First-principles data

We ran r2SCAN+rVV10//rev-vdW-DF2 on the reaction CHCC* → CH* + C2* on Al-terminated Al3Ta(110) (remark: the same calculation in rev-vdW-DF2 missed its lab check) and found that its transition-state energy relative to the adsorbed reactant is 2.09 eV.
We ran TASK on an O vacancy near the interface of amorphous Al2O3 on amorphous InGa3Zn2O8 (3.0 Å into the amorphous Al2O3 from interface 1, at a site bonded to 3 Al) (remark: one site in one model; a metastable level in HSE06; a nearby site is lower; a lower state of another sort isn't counted; a lower structure may be missing; the same calculation in HSE06 missed its lab check) and found that its (+2/+1) charge transition level above the a-InGa3Zn2O8 VBM is 2.36 eV.
When Cl(ads) on the Ru (0001) facet (1.7 Cl atoms/nm², most stable site) is calculated with rev-vdW-DF2, the maximal displacement magnitude among host atoms is 0.03 Å and the lattice distortion energy of the host is 0.03 eV.
We ran HSE06 + Boltzmann transport with a constant relaxation time on the Lu-Tl compound LuTl3 (Pm-3m, no. 221) (r2SCAN structure) (remark: the same calculation in r2SCAN missed its lab check on Hall coefficients for a constant mean free path) and found that its ordinary Hall coefficient R0 in the weak-field limit at 295 K (negative for electron-like carriers) is -2.35 ×10⁻¹⁰ m³/C.
When the reaction SiH3CH3(g) → SiH2CH3* + H* (dissociative adsorption) at the two atoms of one dimer (bare Si and bare Si) on clean Si(001)-2x1, one subsurface Ga just under the site (2.36 nm² cell) is calculated with transition-state theory on HSE06-D3(BJ)//r2SCAN+rVV10 (remark: r2SCAN+rVV10 missed its lab check on barriers), the log10 of the reaction rate per free site in s⁻¹ from the gas at 1 Torr and 400 °C is 3.7, the log10 of the reaction rate per free site in s⁻¹ from the gas at 1 Torr and 600 °C is 3.3, the log10 of the reaction rate per free site in s⁻¹ from the gas at 1 Torr and 800 °C is 3.1, the log10 of the reaction rate per free site in s⁻¹ from the gas at 1 Torr and 1000 °C is 3.0, the log10 k_ads→TS (k in s⁻¹) at 400 °C is 9.3 and the log10 k_ads→TS (k in s⁻¹) at 600 °C is 10.0.
We ran r2SCAN meta-GGA on substitutional rhodium on an tantalum site in a-Ta50N32O18 (mean over sites) (remark: not checked against measurements; a learned potential made the glass) and found that its energy of substitution with Rh and Ta chemical potentials taken from the bulk elements is 0.74 eV.
We ran HSE06-D3//r2SCAN+rVV10 on the C2H4/monoclinic ZrO2(-111) adsorption system, bare surface (coverage 0.75 per nm², intact) and found that its adsorption energy (negative if bound) is -0.66 eV.
When a Cu(Ga) center in GaN (gallium nitride) is calculated with r2SCAN with HSE06 band edges (remark: less sure for a partly filled d or f shell; the host's gap may be too narrow; this method missed its lab check), the (+/0) defect level above the top of the valence band is 0.70 eV, the (+/0) defect level below the bottom of the conduction band is 2.52 eV, the (0/-) defect level above the top of the valence band is 1.50 eV, the (0/-) defect level below the bottom of the conduction band is 1.71 eV, the (-/2-) defect level above the top of the valence band is 2.80 eV and the (-/2-) defect level below the bottom of the conduction band is 0.41 eV.
When a near-interface N dangling bond back-bonded to three Ga for Si3N4 on polar Al0.25Ga0.75N faces (1.0 Å into the Al0.25Ga0.75N from interface 2, the N face, (000-1), of Al0.25Ga0.75N against Si3N4) is calculated with HSE06 hybrid DFT (remark: one site in one model), the net spin magnetic moment in charge state -1 is 0.00 μ_B, the minimum bond length at the N atom (N–Ga bond), charge state -1 is 1.843 Å and the IAO-based partial atomic charge on N at total charge -1 is -0.93 e.
When the gas-phase dissociative ionization e⁻ + Ru(CO)4(SMe2) → Ru(CO)3(SMe2) + CO⁺ + 2 e⁻ is calculated with r2SCAN-D4//ωB97X-D3(BJ) (remark: not checked against measurements), the thermochemical threshold at 0 K is 15.19 eV.
We ran RPBE on rescaled PBEsol geometries on the close-packed B-type step (triangular microfacet) on the N-terminated (111) surface of TiN (titanium nitride) (Fm-3m, no. 225) (unreconstructed, one layer high, from the vicinal (221) surface with terraces 8.6 Å wide, second lowest-energy edge termination in PBEsol at midway chemical potentials, whose least coordinated atom is N with 2 neighbours, with 0.33 more N atoms per period than the crystal and its terraces would have) (remark: the same calculation in r2SCAN+rVV10 missed its lab check; a single point with large forces left, so relaxing it would change the energy; may include a rearrangement that the flat terrace's cell can't make; the unreconstructed terrace may be unstable against steps) and found that its step-edge formation energy per repeat (Δμ at the centre of the window between the elemental limits) is 1910 meV, its step energy per unit length at chemical potentials midway between the pure-element limits is 630.9 meV/Å, its ledge energy per edge period in equilibrium with a pure titanium reservoir is 2421 meV and its ledge energy per edge period in equilibrium with a pure nitrogen reservoir is 1398 meV.
When a V(Y) center in cubic Y2O3 (Ia-3, no. 206) (charge +2, spin 3/2, on the Y site with 6 O at a mean 2.28 Å, about C2 symmetry, nucleus: O with 3 Y at 2.17 to 2.23 Å, 3.13 Å from the atom with the most spin, mean of 2 alike) is calculated with HSE06 hybrid DFT (remark: the state is in doubt; the ground state is unsure), the smallest-magnitude principal value of the ¹⁷O hyperfine tensor is 0.49 MHz, the principal component of A(¹⁷O) with the second-largest magnitude is -0.51 MHz, the largest-magnitude principal value of the ¹⁷O hyperfine tensor is -7.75 MHz and the core-polarization contribution to the ¹⁷O isotropic hyperfine coupling constant is 2.63 MHz.
When an MFM capacitor at V = 0 (film: Pca21 Hf0.5Zr0.5O2 (001), both electrodes: Mo (110)) (8 cation planes thick, ordered alloy, at +2% biaxial strain, bcc Mo strained to fit the film, abrupt single-domain model, polarization counted from cubic fluorite) is calculated with PBEsol on r2SCAN+rVV10 geometries (remark: not checked against measurements), the electric field in the film perpendicular to the interfaces (positive in the polarisation direction) is -0.5 MV/cm.
We ran DD-PBE0 on HSE06 geometries on a vacancy of Si next to interstitial H in 4H-SiC (P63mc) (4H polytype, charge -1, spin 1, on the hexagonal site of Si, about C3v symmetry, nucleus: Si with 4 C at 1.88 to 1.89 Å, 4.65 Å from the atom with the most spin, mean of 3 alike) and found that its atomic spin population (Voronoi partitioning) is 0.003 electrons.
When a Ga atom (with a share of the trapped electrons; neighbours O at 1.87, 1.89 and 1.96 Å; nearest metal Ga at 2.38 Å; 2.82 Å from the defect) at interstitial H (charge -1; as a hydroxyl; nearest metals Ga at 2.4 Å, Ga at 2.4 Å, Ga at 2.8 Å, Ga at 3.0 Å and Ga at 3.3 Å) in amorphous Ga2O3 is calculated with r2SCAN meta-GGA (remark: not checked against measurements; a learned potential made the glass; metals trap two of the electrons, and in HSE06 such forms are almost never as stable as charge +1; includes a lasting rearrangement of the glass; without the cell's charged background, about 0.2 eV higher per unit of positive charge; with the core hole its sign may differ), the Ga 1s XPS binding energy shift (initial-state approximation) referenced to the mean of all Ga sites in the defect-free film is 0.05 eV and the defect-induced initial-state shift in the Ga 1s binding energy of the same atom is -0.06 eV.
When an O atom (bonded to 2 In and 1 Zn; to 2 In and 2 Zn without the defect; 2.84 Å from the defect) at interstitial H (charge -1; as H on metal; nearest metals Zn at 1.7 Å, Zn at 1.8 Å, Zn at 2.7 Å, Zn at 3.1 Å and Zn at 3.2 Å) in a-InGaZnO (In:Ga:Zn = 5:1:6) is calculated with HSE06 on r2SCAN geometries (remark: such values missed their lab check; a learned potential made the glass; usually not the lowest form at this charge; the sign means little, as η is near 1), the nuclear quadrupole coupling constant C_Q of ¹⁷O is 3.91 MHz.
When oxygen trapped by the silicon vacancy in CoSi (cobalt silicide) (P2_13, no. 198) (O next to 1 Si and 3 Co, including the vacancy's formation, O taken from H2O with release of H2, removed Si referred to the pure element) is calculated with r2SCAN+rVV10 on rescaled r2SCAN geometries (remark: not checked against measurements), the E_sol (no ZPE) is 4.38 eV and the impurity solution energy after r2SCAN zero-point correction is 4.17 eV.
We ran LC-ωPBE-D3(BJ)/SMD//B3LYP-D4 on the aqueous cleavage of the Si-O bond of SiF3-OSi(OSiH3)3 (a cluster model of SiO2) by water (3 further explicit waters, in pure water, associative path) (remark: this method missed its lab check) and found that its G(reactant complex) − G(separated reactants) at 25 °C is 14.4 kJ mol⁻¹, its ΔG of TS1 for Si-O bond formation at 25 °C with respect to the separate reactants is 25.0 kJ mol⁻¹, its ΔG(INT1, adduct) at 25 °C relative to separated reactants is 1.4 kJ mol⁻¹, its Gibbs free energy change from the isolated reactants to the second transition state (hydrogen transfer) at 25 °C is 5.0 kJ mol⁻¹, its ΔG(IM2) relative to isolated reactants (adduct, T = 25 °C) is -7.0 kJ mol⁻¹ and its free energy of the third activated complex (H transfer) relative to the sum of the individual reactant free energies at 25 °C is 13.4 kJ mol⁻¹.
When the gas-phase reaction Al(N(CH3)2)2(hfac) → AlH(N(CH3)2)(hfac) + CH3NCH2 (hfac: hexafluoroacetylacetonate) is calculated with transition-state theory on PBE0-D3(BJ) with Lindemann falloff (remark: the same calculation in ωB97M-V missed its lab check on main-group rates), the log10 k(T, p) in s⁻¹ for T = 300 °C, p = 100 Pa, bath gas N2 is -7.1.
We ran LDA on PBEsol geometries on a random distribution of aluminum vacancies in Al-Li compound Al3Li (Pm-3m, no. 221) (5.8 per 100 lattice sites, or 8% of the Al sites) and found that its density of states at the Fermi level is 0.35 states/(eV atom).
We ran B3LYP-D4/C-PCM on the sixth intermediate in the aqueous cleavage of the Si-N bond of Si(NH2)2F-NHSiH3 (a cluster model of silicon nitride) by H2O2 (keeping its O-O bond) (3 further explicit waters, etchant at 1 mol/L, associative path; at this point: adduct) and found that its length of the Si–N bond to the leaving group is 1.986 Å.
When the aqueous conversion of [Cu(C7H3NO4)(H2O)2] (square pyramidal, doublet, ligand bound by 2 carboxyl O and 1 ring N) to [Cu(C7H3NO4)(H2O)] (square planar, doublet, ligand bound by 2 carboxyl O and 1 ring N) (balanced by liquid water; ligand, in any protonation state: dipicolinate) is calculated with ωB97M-V/SMD//B3LYP-D4 with no outer waters (remark: not checked against measurements), the Gibbs energy change under standard-state conditions at 25 °C is 7.4 kJ mol⁻¹.
We ran r2SCAN+rVV10 on a C atom (in C3H5O2; bonded to 2 O and C) of reacted EtCOOH (split into C3H5O2 (on Ta) and H (on Ta)) on distorted, bare (100) slab of cubic TaN (coverage 0.65 per nm²) (remark: the thin slab distorts; the surface is metastable, as it has a lower form; other products may be lower) and found that its carbon–oxygen bond length is 1.27 Å, its d_C-C is 1.50 Å and its z coordinate relative to the highest non-hydrogen atom of the slab without adsorbate is 2.1 Å.
We ran r2SCAN on r2SCAN+rVV10 geometries on an O atom (in C2H6AlO3; bonded to H and O; donating an H bond to O) of the adsorbed product of the step O-AlMe2* + O3 → O-AlMe(CH2-OOOH)* (earlier: AlMe3 monomer binds at O-H and loses Me as CH4) on α-cristobalite SiO2(101) slab with single (Q3) silanols at a coverage of 4.9 nm⁻² (coverage 0.61 per nm²) (remark: the product may have lower forms; less sure, as electrons probably drifted into a level that the hole pulls down) and found that its Bader charge on O in the core-hole state, including the charge of the hole is -0.44 e and its gain in QTAIM electron population of the adsorbate due to the core hole (exaggerates the charge transfer) is 0.10.